DFT results

monoclinic hafnium oxide (P21/c, No. 14), oxygen divacancy (V_O–V_O), charge -1, spin 1/2, on the O site with 4 Hf at a mean 2.20 Å and the O site with 4 Hf at a mean 2.20 Å, about Ci symmetry, nucleus: Hf with 6 O at 2.05 to 2.26 Å, 3.42 Å from the atom with the most spin, mean of 2 alike; HSE06 (remark: hardly checked against measurements for such a metal; the orbital term is left out, and may be large; the isotropic part lacks core polarization); ¹⁷⁷Hf isotropic hyperfine parameter a_iso 4.16 MHz; ¹⁷⁷Hf anisotropic hyperfine parameter b (A∥ = a + 2b) 1.27 MHz